Calculated properties

[B2GP-PLYP-D3(BJ)//ωB97X-D3(BJ)] the gas-phase dissociative ionization e⁻ + NI2 → NI⁺ + I + 2 e⁻ (remark: not checked against measurements): 0 K thermochemical limit for the reaction = 11.25 eV
[rev-vdW-DF2//r2SCAN+rVV10] bare Ru(0001) surface, inhibitor layer of phenol (bound by phenol → C6H5O* + ½ H2), A = 1.57 nm² per cell (remark: r2SCAN+rVV10 missed its lab check on layers' densities and losses): θ_sat, until sites run out or further molecules gain over 2.0 eV less than the first = 2.5 molecules per nm²